Calculated properties

[r²SCAN] YPdCu2Ga4 (space group R-3m): mean interband ε2 from 800 to 2500 nm = 31
[r²SCAN] YScMo2 (space group P4mm): mean interband ε2 from 800 to 2500 nm = 46
[r²SCAN] Hf3Ni2RhGa3 (space group P-62m): mean interband ε2 from 800 to 2500 nm = 23
[r²SCAN] LaAuSi (space group Immm): mean interband ε2 from 800 to 2500 nm = 29
[r²SCAN] Zr2Ni2In (space group P4/mbm): mean interband ε2 from 800 to 2500 nm = 35
[r²SCAN] Ba2CaCu2 (space group P4/mbm): mean interband ε2 from 800 to 2500 nm = 36
[r²SCAN] Ca3Pd2Ga3Ge (space group P-62m): mean interband ε2 from 800 to 2500 nm = 40
[r²SCAN] La2TiRh3As4 (space group P-4m2): mean interband ε2 from 800 to 2500 nm = 25
[r²SCAN] La2Pd4GaAs3 (space group P-4m2): mean interband ε2 from 800 to 2500 nm = 26
[r²SCAN] Sr2MgZn4Si3 (space group P-4m2): mean interband ε2 from 800 to 2500 nm = 14
[r²SCAN] Pt3GaB (space group P2_1/m): mean interband ε2 from 800 to 2500 nm = 30
[r²SCAN] Nb4Mn5Al (space group P4/mmm): mean interband ε2 from 800 to 2500 nm = 43
[r²SCAN] ThCu2Ge2 (space group I4/mmm): mean interband ε2 from 800 to 2500 nm = 27
[r²SCAN] Y2Rh2Zn (space group C2/c): mean interband ε2 from 800 to 2500 nm = 35
[r²SCAN] CoGa2Al (space group Cmcm): mean interband ε2 from 800 to 2500 nm = 29
[r²SCAN] Pd8Cu2In (space group C2/m): mean interband ε2 from 800 to 2500 nm = 49
[r²SCAN] Ti10ZnSb5 (space group I422): mean interband ε2 from 800 to 2500 nm = 36
[r²SCAN] Pt2ZrAl (space group P6_3/mmc): mean interband ε2 from 800 to 2500 nm = 14
[r²SCAN] Zr5O2 (space group C2/c): mean interband ε2 from 800 to 2500 nm = 35
[r²SCAN] Ag5BiS5 (space group C2/m): mean interband ε2 from 800 to 2500 nm = 11
[r²SCAN] LaTiTaGe2 (space group I-4m2): mean interband ε2 from 800 to 2500 nm = 20
[r²SCAN] SrMgGaGe2 (space group I-4m2): mean interband ε2 from 800 to 2500 nm = 16
[r²SCAN] Pd2CuIn (space group P4/mmm): mean interband ε2 from 800 to 2500 nm = 50
[r²SCAN] Y6Ge3SeS2 (space group C2/m): mean interband ε2 from 800 to 2500 nm = 13